WC predicts that PbSi3 (P3m1) has a calculated energy gap of 0.00 eV. DFT (r2SCAN) predicts that KLaSn2O6 (I-42m) (+2% biaxial strain in the (001) plane) has an out-of-plane strain ε_⊥ for the (001) orientation of -1.333 %. BLYP predicts that CaRu2BGe2 (P4/mmm) has a calculated energy gap of 0.00 eV. DFT (r2SCAN) gives orthorhombic tungsten diphosphide (+4.5% shear strain between [001] and [100]) a density of electronic states g(E) within roughly 0.2 eV on either side of the Fermi level of 0.168 states/eV per atom, a strain energy per atom of 15.36 meV atom⁻¹ and a shear stress σ_s of 7.338 GPa. DFT-PBEsol gives WCo5 (Cmmm) (+1.2% biaxial strain in the (001) plane) a unit-cell parameter a of 3.570 Å, a b lattice parameter of 10.63 Å, a c lattice constant of 3.483 Å, a volumetric mass density of 12.02 g/cm3, a nearest-neighbor distance averaged over all atoms of 2.450 Å and a min. Co–1NN distance of 2.428 Å. TM predicts that beta′-TaRu (-1% biaxial strain in the (100) plane) has a power reflection coefficient at 589 nm of 50.30 %, a real refractive index (589 nm) of 4.100, an imaginary refractive index (589 nm) of 2.643, a real refractive index (193 nm) of 1.345 and an imaginary refractive index (193 nm) of 3.251. rev-vdW-DF2 gives LiBiO2 (P21/m) (remark: doubtful) an orientationally averaged effective hole mass (harmonic average) of 1.472 m0. N12 predicts that In3GaAs2Sb2 (Amm2) (remark: without LO-TO splitting) has a maximum zone-center phonon frequency (no LO-TO splitting) of 207 cm-1. SevenNet-0 (machine-learned potential) predicts that Ti5CrN6 (C2/m) (remark: not the ground state; without LO-TO splitting) has a maximum zone-center phonon frequency (no LO-TO splitting) of 555 cm-1. DFT-PBEsol gives Nb5Ag2 (I4/mmm) (+1.2% biaxial strain in the (110) plane) a volume per atom of 17.5 A^3/atom. DFT-PBEsol gives TiIr2 (Cmmm) a density of electronic states g(E) within roughly 0.2 eV on either side of the Fermi level of 0.592 states/eV per atom, a G_Hill of 147.9 GPa, a Young's modulus (Voigt–Reuss–Hill average) of 379.8 GPa, a Poisson's ratio from the Hill-averaged bulk and shear moduli of 0.284, a longitudinal sound velocity v_l (polycrystalline) of 5.413 km s⁻¹ and a transverse acoustic velocity v_T in polycrystalline form of 2.973 km s⁻¹. PBEsol+DMFT gives V3NiO8 (Cm) a largest paramagnetic-state d-shell local moment at long times of 1.757 Bohr magnetons and a largest instantaneous d-shell magnetic moment of 1.833 Bohr magnetons. DFT-PBEsol gives Cd3ZnS2Te2 (R3m) (-0.5% biaxial strain in the (0001) plane) (remark: doubtful: the gap is so narrow that the bands may be crossed or inverted) a calculated energy gap of 0.04 eV. SevenNet-l3i5 (machine-learned potential) predicts that Pb6IrO (P-31m) has an E_f of -0.08 eV per atom. DFT-PBEsol predicts that MnAuZn6 (P4/mmm) (no spin) has a density of electronic states g(E) within roughly 0.4 eV on either side of the Fermi level of 0.712 states/eV per atom and an E − E_FM (FM-initialized reference) of 624.9 meV per Mn atom. AM05 predicts that TiAl5TaFe2 (Cm) has a density of electronic states g(E) within roughly 0.2 eV on either side of the Fermi level of 0.739 states/eV per atom, a spin polarization near E_F of 8.51 % and a max. atomic spin moment m_s of 1.296 Bohr magnetons. PET-MAD-S 1.6 (machine-learned potential) predicts that ZnSnBr6 (R-3) has a bulk modulus of 29 GPa. hybrid DFT (HSE06) gives ZnGaF5 (Immm) a calculated energy gap of 6.41 eV. PET-OMAD-S (machine-learned potential) predicts that AgAlGeSe4 (I-4) has an elastic stiffness c44 of 27.21 GPa, a Poisson's ratio from the Hill-averaged bulk and shear moduli of 0.264, a longitudinal sound velocity v_l (polycrystalline) of 3.485 km s⁻¹, a transverse acoustic velocity v_T in polycrystalline form of 1.975 km s⁻¹ and a Debye temperature derived from elastic moduli of 225.6 K. PET-OMat-S (machine-learned potential) gives Ru3Pt2NiAl2 (P4/mmm) an elastic stiffness c44 of 154.9 GPa, a Poisson's ratio from the Hill-averaged bulk and shear moduli of 0.286, a longitudinal sound velocity v_l (polycrystalline) of 5.467 km s⁻¹, a transverse acoustic velocity v_T in polycrystalline form of 2.994 km s⁻¹ and a Debye temperature derived from elastic moduli of 414.8 K. PET-OMat-S (machine-learned potential) gives Cu2Ga2Sn (P-3m1) an E_f of 0.03 eV per atom. G0W0+BSE gives K2RbAsF6 (Fm-3m) a median optical excitation energy of 9.609 eV. DFT-PBEsol predicts that Ti6NbAl5 (P2/m) (at 8 GPa) has a calculated energy gap of 0.00 eV. DFT (r2SCAN) predicts that chalcopyrite magnesium germanium arsenide (at 0.5 GPa) has a bulk modulus of 62 GPa.